First-principles data

Formula  Space group  expt.  Theory  Remark  Hole mass (harmonic mean over directions) [m_e]
CuI  P3m1  CuI (F-43m): hole mass 1.4 m_e (from emission band temperature shift, exciton-electron collision emission)  PBE+D3(BJ)  -  0.642
ordered Al₀.₅In₁.₅O₃  No. 8  -  PBE  doubtful  2.027
ordered WS₁.₅Se₀.₅  No. 6  -  rev-vdW-DF2  -  0.747
ordered Sn₀.₁₂₅Ge₀.₂₅Si₀.₆₂₅  No. 8  -  SCAN  -  0.166